product complex of the gas-phase reaction Ru(C2H5)Cp(CO)2 + Si(OH)3(Si(OH)3) → Ru(Si(OH)3)Cp(CO)2 + Si(OH)3(CH2CH3), singlet; second reactant: a molecular model of an oxygen vacancy, which is an Si-Si bond; surface modeled: silica; ωB97X-D3(BJ); Ru-C bond length (bond that breaks during the reaction): 6.72 Å; Ru–C Mayer BO (bond cleaved in the reaction): 0.00; length of the silicon–silicon bond that breaks during the reaction: 4.10 Å; Mayer bond order of the silicon–silicon bond that breaks during the reaction: 0.00; Ru-Si bond distance (bond that forms during the reaction): 2.33 Å; MBO(Ru–Si) for the bond formed during the reaction: 0.88
gas-phase reaction Ru(C2H5)Cp(CO)2 + Si(NH2)(OSiH3)3 → Ru(NHSi(OSiH3)3)Cp(CO)2 + C2H6, second reactant: a molecular model of an amino group on oxide; surface modeled: silicon oxynitride; ωB97X-D3(BJ); R_Ru–C (reacting bond in reactant 1): 2.13 Å; MBO(Ru–C) for the reacting bond in the first reactant: 0.91; Hirshfeld stockholder charge of the first reactant's ruthenium atom: 0.33 e; length of the reacting H–N bond in the second reactant: 1.01 Å; H–N Mayer bond order in the second reactant (reacting bond): 0.93